DFT-PBEsol run on RuAl (ruthenium aluminide) in Pm-3m, step running along the [1-10] direction on the (110) facet, unreconstructed single-layer step, vicinal (5 5 -1) surface, terrace width 14.9 Å, most stable edge termination in PBEsol at mid-range chemical potentials, lowest-coordinated atom 7-fold Al, excess of 0.5 Al atoms per period relative to bulk plus terraces, averaged over the 10-fold coordinated Al atoms (cutoff 3.09 Å) finished: displacement Δz from the ideal bulk site along the outward normal of the vicinal surface = -0.02 Å, average relative bond-length change Δd/d_bulk = -0.3 %